BaAg2BiAs in P4/nmm
functional: r2SCAN+rVV10
elastic modulus c11: 88.8 GPa
elastic modulus c12: 46.2 GPa
elastic modulus c13: 45.7 GPa
elastic modulus c33: 88.4 GPa
elastic modulus c44: 29.8 GPa
elastic modulus c66: 27.2 GPa